Computed values

adsorbed CHCHCC on Mo(110) was studied in rev-vdW-DF2, where its shortest bond from adsorbate C to surface Mo equals 2.05 Å, its longest C-C bond length within the adsorbate equals 1.45 Å and its longest C-H bond length within the adsorbate equals 1.13 Å.